| Crystal | Symmetry | Case | Functional | Remark | Result |
|---|---|---|---|---|---|
| lithium tetraiodogallate | I-4 | neutral vacancy on the Ga sublattice (V_Ga), supercell of 48 atoms | GGA-PBEsol | - | total spin magnetic moment of the cell 1 μ_B; maximum local spin moment 0.315 μ_B |
| CsAuCdSe2 (cesium gold cadmium selenide) | C2/m | neutral vacancy on the Au sublattice (V_Au), supercell of 30 atoms | r²SCAN+D4 | doubtful | total spin magnetic moment of the cell 0.436 μ_B; maximum local spin moment 0.108 μ_B |
| WAl5 | P6322 | Fe substituting for Al (site 2 of 3), 1 in 40 | N12 | doubtful | total spin magnetic moment of the cell 2.487 μ_B |
| θ-alumina | - | Pb-for-Al substitution (Pb_Al) (6-fold site), 1-in-12 replacement | revTPSS | - | total spin magnetic moment of the cell 0.993 μ_B; maximum local spin moment 0.298 μ_B |
| tetragonal lead titanate | - | vanadium-for-Ti substitution, 25% V-doped | r²SCAN | - | total spin magnetic moment of the cell 1 μ_B |
| 1T-titanium disulfide | P-3m1 | vanadium-for-Ti substitution, 1-in-9 replacement | r²SCAN+D3(BJ) | - | total spin magnetic moment of the cell 1.066 μ_B; maximum local spin moment 1.010 μ_B |
| eta-uranium trioxide | - | P-for-O substitution (P_O) (site 1 of 3), 1-in-24 replacement | r²SCAN | - | total spin magnetic moment of the cell 1 μ_B; maximum local spin moment 0.749 μ_B |
| BaBi2F12 (barium bismuth fluoride) | P-1 | O-for-F substitution (O_F) (site 4 of 6), 1-in-24 replacement | rVV10 | - | total spin magnetic moment of the cell 1 μ_B; maximum local spin moment 0.892 μ_B |
| SrCaCu2F8 (strontium calcium copper fluoride) | I-4 | In-for-Cu substitution (In_Cu) (site 2 of 2), 1-in-8 replacement | GGA-PBEsol | - | total spin magnetic moment of the cell 6 μ_B; maximum local spin moment 0.700 μ_B |
| TiSi7C8 | Cm | N substituting for C (site 6 of 8), 1 in 16 | r²SCAN+rVV10 | doubtful: the moment doesn't fit the electron count, so bands are partly filled on this k-mesh | total spin magnetic moment of the cell 0.826 μ_B; maximum local spin moment 0.254 μ_B |
| GaSi3C3N | Pm | neutral vacancy on the Ga sublattice (V_Ga), supercell of 32 atoms | PBEsol+SOC | doubtful: the moment doesn't fit the electron count, so bands are partly filled on this k-mesh | total spin magnetic moment of the cell 2.53 μ_B; maximum local spin moment 0.344 μ_B; magnitude of the largest atomic orbital magnetic moment 0.000 μ_B |
| CuO2F2 | C2/m | Sn-for-Cu substitution (Sn_Cu), 25% Sn-doped | r²SCAN+D3(BJ) | doubtful | total spin magnetic moment of the cell 9 μ_B |
| CsRb3Cu2As2 (cesium rubidium copper arsenide) | Pm | Sn-for-As substitution (Sn_As) (9-fold site), 25% Sn-doped | r²SCAN | - | total spin magnetic moment of the cell 1 μ_B; maximum local spin moment 0.147 μ_B |
| wolframite-type MgMoO4 | P2/c | Sc substituting for Mg, 1 in 4 | TASK | - | total spin magnetic moment of the cell 0.999 μ_B; maximum local spin moment 0.528 μ_B |
| cadmium tin arsenide | P-4m2 | neutral vacancy on the Cd sublattice (V_Cd), supercell of 32 atoms | BEEF-vdW | doubtful | total spin magnetic moment of the cell 0.482 μ_B; maximum local spin moment 0.033 μ_B |
| Zn2Mg2S3Se | R3m | Li-for-Zn substitution (Li_Zn) (next to 4 S), 1-in-8 replacement | r²SCAN | doubtful: the moment doesn't fit the electron count, so bands are partly filled on this k-mesh | total spin magnetic moment of the cell 0.555 μ_B; maximum local spin moment 0.050 μ_B |
| ZrGe2O6 | C2/c | Sc-for-Zr substitution (Sc_Zr), 1-in-4 replacement | HSEsol | - | total spin magnetic moment of the cell 1 μ_B |
| Fr2CrSe2 (francium chromium selenide) | Ibam | Fe-for-Cr substitution (Fe_Cr), 1-in-6 replacement | HSE | - | total spin magnetic moment of the cell 24 μ_B; maximum local spin moment 3.576 μ_B |
| Sr3V2O8 | R-3m | Ti substituting for Sr (10-fold site), 1 in 6 | GGA-PBEsol | - | total spin magnetic moment of the cell 2 μ_B; maximum local spin moment 0.868 μ_B |
| CdCu2SiS4 | Pmn21 | Bi-for-Cd substitution (Bi_Cd), 1-in-4 replacement | r²SCAN | - | total spin magnetic moment of the cell 1 μ_B; maximum local spin moment 0.316 μ_B |
| zinc silicate | I-42d | Rh-for-Si substitution (Rh_Si), 1-in-6 replacement | r²SCAN | - | total spin magnetic moment of the cell 1 μ_B; maximum local spin moment 0.502 μ_B |
| AgCoF4 | Cmmm | Zn substituting for Co, 1 in 4 | r²SCAN | not the ground state | total spin magnetic moment of the cell 11 μ_B; maximum local spin moment 3.069 μ_B |
| Cs2TeI4 | I4/mmm | neutral vacancy on the Cs sublattice (V_Cs), supercell of 28 atoms | r²SCAN | - | total spin magnetic moment of the cell 1 μ_B; maximum local spin moment 0.111 μ_B |
| Ba2SrPbSe4 | P2/m | neutral Pb-on-Se antisite (next to 3 Ba, 2 Pb and 1 Sr), 32-atom cell | r²SCAN | - | total spin magnetic moment of the cell 2 μ_B; maximum local spin moment 0.710 μ_B |
| barium metaniobate | Pbam | Re-for-Nb substitution (Re_Nb), 1-in-8 replacement | r²SCAN | - | total spin magnetic moment of the cell 2 μ_B |
| PdSnS4 (palladium tin sulfide) | C2/m | P-for-S substitution (P_S) (next to 1 Pd and 2 Sn), 1-in-36 replacement | DFT-LDA | doubtful | total spin magnetic moment of the cell 0.019 μ_B; maximum local spin moment 0.003 μ_B |
| Be2PN3 | Cmc21 | Sn-for-P substitution (Sn_P), 1-in-6 replacement | r²SCAN | doubtful | total spin magnetic moment of the cell 0.333 μ_B; maximum local spin moment 0.045 μ_B |
| silica | C2/m | As-for-O substitution (As_O) (site 8 of 8), 1-in-24 replacement | GGA-PBEsol | - | total spin magnetic moment of the cell 1 μ_B; maximum local spin moment 0.403 μ_B |
| CaSi2O5 | P-1 | B-for-Si substitution (B_Si) (site 2 of 5), 1-in-8 replacement | GGA-PBEsol | doubtful: the cell isn't fully relaxed | total spin magnetic moment of the cell 1 μ_B; maximum local spin moment 0.548 μ_B |
| SrBi2S4 (strontium bismuth sulfide) | Cmcm | As-for-S substitution (As_S) (next to 4 Bi), 1-in-16 replacement | r²SCAN+D3(BJ)-ATM | - | total spin magnetic moment of the cell 1 μ_B |
| Ca6S5 | C2/m | N substituting for S (site 3 of 3), 1 in 15 | DFT-LDA | - | total spin magnetic moment of the cell 1 μ_B; maximum local spin moment 0.070 μ_B |
| K2AuSb | Cmcm | neutral K interstitial, 32-atom cell | GGA-PBEsol | doubtful | total spin magnetic moment of the cell 0.246 μ_B; maximum local spin moment 0.020 μ_B |